The sulfur-zirconium pair (S_O–Zr_Hf) in monoclinic hafnium(IV) oxide (charge -1, spin 1/2, on the O site with 3 Hf at a mean 2.08 Å, about C1 symmetry, nucleus: Hf with 7 O at 2.05 to 2.25 Å, 3.49 Å from the atom with the most spin) was studied in DFT-HSE06, where its net spin on the atom (in its Voronoi cell) equals 0.011 electrons and its net d spin on the atom (in its PAW sphere) equals 0.011 electrons.

Within DD-PBE0 on HSE06 geometries, a silver-for-silicon substitution (Ag_Si) in 3C-carborundum (3C polytype, charge 0, spin 3/2, about Td symmetry, nucleus: Si with 4 C at 1.88 to 1.89 Å, 5.34 Å from the atom with the most spin, mean of 12 alike) is found to have a net spin on the atom (in its Voronoi cell) of -0.001 electrons.